Simulation summary

When CaRh₃Ge₂ (No. 191) is calculated with HISS, the Hill shear modulus is 86.75 GPa, the Young's modulus (Voigt–Reuss–Hill average) is 220.2 GPa, the stiffness matrix element C11 is 244.6 GPa, the stiffness matrix element C12 is 73.98 GPa, the stiffness matrix element C13 is 126.2 GPa and the stiffness matrix element C33 is 330.5 GPa. When CaZrNb₂O₈ (No. 119) ([110]–[001] shear strain: +1.5%) is calculated with DFT-HSE06, the calculated electronic band gap is 4.8 eV. We ran DFT-HSE06 on Au (No. 166) and found that its electronic density of states near the Fermi level (within about 0.2 eV) is 0.248 states/eV per atom and its avg. Fermi velocity v_F is 14.84 10⁵ m/s. When CsLuCl₂Br₂ (No. 160) (external pressure of 1.5 GPa) is calculated with DFT-PBEsol (remark: doubtful), the harmonic mean of the directional hole effective masses is 1.725 m_e. We ran PET-OMAD-S (machine-learned potential) on SrYKSe3 (Cmcm) (remark: without LO-TO splitting) and found that its ω_max(Γ) is 208 cm^-1. When Mo₄AlGeC₂ (No. 187) (biaxially strained by -1.2% in the (101̄0) plane) is calculated with HSEsol, the cell volume per atom is 13 Å^3/atom. When Ca2NCl (R-3m) (+1.5% shear strain between [1-100] and [11-20]) is calculated with DFT-PBEsol (remark: doubtful), the effective mass of electrons is 0.57 m_e. We ran MACE-MPA-0 (machine-learned potential) on SiSn (F-43m) and found that its cell volume per atom is 27 Å^3/atom. We ran DFT-r2SCAN on Nb₂MoS₈ (No. 12) and found that its cell volume per atom is 25 Å^3/atom. When PbSi₅ (No. 42) is calculated with DFT-PBEsol, the cell volume per atom is 24 Å^3/atom. We ran DFT-r2SCAN on Mo₅Cu₃Ni₂ (No. 8) (external pressure of 10 GPa) and found that its electronic density of states near the Fermi level (within about 0.2 eV) is 0.719 states/eV per atom. When RhSeSO₈ (No. 8) is calculated with DFT (LDA), the maximum local spin moment is 0.519 Bohr magnetons. When CTe₂ (No. 60) (external pressure of 0.5 GPa) is calculated with r²SCAN+D3(BJ), the cell volume per atom is 33 Å^3/atom. We ran DFT (LDA) on ordered Cd₀.₂₅Mg₀.₇₅O (No. 25) and found that its calculated electronic band gap is 1.8 eV. We ran DFT (LDA) on Ir₃Co (No. 139) (+1% strain applied along the [001] axis) (remark: doubtful) and found that its strain-induced change in total energy is 1.894 meV/atom and its uniaxial normal stress (compression negative) is 4.629 GPa. We ran DFT-PBEsol on Li2HgSiS2Se2 (Fmm2) and found that its Θ_D (elastic) is 228.0 K.